First-principles data

Task: estimate the HSE result for TaPt (space group Pmma).
Answer: near-Fermi-level density of states (DOS, window half-width ≈ 0.4 eV) 0.380 states/eV per atom

Q: What does mBEEF give for Ni substituting for Au (next to 9 Au and 1 In) in Au5In (space group P4/mmm) (1 in 20)?
A: The near-Fermi-level density of states (DOS, window half-width ≈ 0.4 eV) is 0.371 states/eV per atom.

Task: estimate the HSE result for WMoRu5Ir (space group Amm2).
Answer: near-Fermi-level density of states (DOS, window half-width ≈ 0.4 eV) 0.625 states/eV per atom

Task: estimate the r²SCAN result for substitutional silver on the tungsten site (Ag_W) in WRh3 (space group P63/mmc) (1 of 6 replaced).
Answer: near-Fermi-level density of states (DOS, window half-width ≈ 0.4 eV) 0.798 states/eV per atom

Task: estimate the rMS-RPBEl result for Pd4Se7S (space group P3m1).
Answer: near-Fermi-level density of states (DOS, window half-width ≈ 0.4 eV) 0.365 states/eV per atom

Task: estimate the HSE result for LaAgGa6 (space group P4/mmm).
Answer: near-Fermi-level density of states (DOS, window half-width ≈ 0.4 eV) 0.206 states/eV per atom

Task: estimate the N12 result for substitutional hafnium on the titanium site (Hf_Ti) in TiRhCu4 (space group F-43m) (1 of 4 replaced).
Answer: near-Fermi-level density of states (DOS, window half-width ≈ 0.4 eV) 0.640 states/eV per atom

Q: What does rev-vdW-DF2 give for W4Sn2Te7SSe4 (space group P1)?
A: The near-Fermi-level density of states (DOS, window half-width ≈ 0.4 eV) is 0.403 states/eV per atom.

Task: estimate the DFT-LDA result for CrAu5 (space group Cmmm).
Answer: near-Fermi-level density of states (DOS, window half-width ≈ 0.4 eV) 0.461 states/eV per atom and maximum spin magnetic moment on a single atom 3.551 μB

Task: estimate the GGA-PBEsol result for Ca2Pt3NiSi4 (space group P-4m2).
Answer: near-Fermi-level density of states (DOS, window half-width ≈ 0.4 eV) 0.471 states/eV per atom

Q: What does GGA-PBEsol give for a neutral vanadium antisite on the palladium site (site 5 of 5) in VPd14Ga (space group P4/mmm) (supercell of 32 atoms)?
A: The near-Fermi-level density of states (DOS, window half-width ≈ 0.4 eV) is 0.990 states/eV per atom.

Task: estimate the DFT-LDA result for the neutral gold self-interstitial (Au_i) in AuSe6Br2 (space group P-1) (supercell of 27 atoms) (remark: doubtful: the average over energy may be far from the value at the Fermi level itself, and can even change the other way).
Answer: near-Fermi-level density of states (DOS, window half-width ≈ 0.4 eV) 0.278 states/eV per atom

Task: estimate the BEEF-vdW result for a neutral Ba vacancy (8-fold site) in Ba5Au2Ga (space group I4/mcm) (32-atom cell).
Answer: near-Fermi-level density of states (DOS, window half-width ≈ 0.4 eV) 1.033 states/eV per atom

Task: estimate the r²SCAN result for Ti4NiAl7 (space group Immm).
Answer: near-Fermi-level density of states (DOS, window half-width ≈ 0.4 eV) 0.510 states/eV per atom

Q: What does r²SCAN give for a neutral Al-on-Ir antisite in SrTaIr2Al (space group I-4m2) (25-atom cell)?
A: The near-Fermi-level density of states (DOS, window half-width ≈ 0.4 eV) is 0.672 states/eV per atom.

Task: estimate the optB88-vdW result for RuPd2O6 (space group P-31m).
Answer: near-Fermi-level density of states (DOS, window half-width ≈ 0.4 eV) 0.498 states/eV per atom, DOS spin polarization near EF -59.53 % and maximum spin magnetic moment on a single atom 1.252 μB

Q: What does HSE12 give for Hf4NbN5 (space group I4/m)?
A: The near-Fermi-level density of states (DOS, window half-width ≈ 0.4 eV) is 0.192 states/eV per atom.

Q: What does GGA-PBEsol give for Ta2Nb4C3 (space group Cm)?
A: The near-Fermi-level density of states (DOS, window half-width ≈ 0.4 eV) is 0.461 states/eV per atom.

Task: estimate the GGA-PBEsol result for CoCuO3 (space group R-3).
Answer: near-Fermi-level density of states (DOS, window half-width ≈ 0.4 eV) 0.838 states/eV per atom

Task: estimate the DFT-LDA result for HfSnS2Te2 (space group P-3m1) (remark: doubtful).
Answer: near-Fermi-level density of states (DOS, window half-width ≈ 0.4 eV) 0.229 states/eV per atom

Q: What does optB88-vdW give for substitutional germanium on the aluminum site (Ge_Al) (next to 4 Rh and 4 Ru) in RuRhCoAl3 (space group P4mm) (1 of 12 replaced)?
A: The near-Fermi-level density of states (DOS, window half-width ≈ 0.4 eV) is 0.356 states/eV per atom.

Task: estimate the TASK result for substitutional carbon on the nitrogen site (C_N) (site 1 of 5) in Cr2TiW2N5 (space group P3m1) (1 of 20 replaced) (remark: doubtful).
Answer: near-Fermi-level density of states (DOS, window half-width ≈ 0.4 eV) 0.447 states/eV per atom, DOS spin polarization near EF 47.98 %, M_tot per cell 10.15 μB and maximum spin magnetic moment on a single atom 2.651 μB

Q: What does GGA-PBEsol give for the neutral ruthenium self-interstitial (Ru_i) in BaRu2Ge2 (space group Fddd) (supercell of 30 atoms)?
A: The near-Fermi-level density of states (DOS, window half-width ≈ 0.4 eV) is 0.485 states/eV per atom.

Task: estimate the HSE result for substitutional germanium on the gallium site (Ge_Ga) in TiCoPdGa (space group I-4m2) (1 of 8 replaced).
Answer: near-Fermi-level density of states (DOS, window half-width ≈ 0.4 eV) 0.445 states/eV per atom